| Formula | Case | Functional | Remark | Lowest segregation energy, referenced to a substitutional site in bulk Cu (negative values favour segregation) [eV] |
|---|---|---|---|---|
| titanium at a Σ = 7 (111) twist boundary in an fcc copper bicrystal | one solute atom per 1.16 nm² | r²SCAN | this method missed its lab check | -0.22 |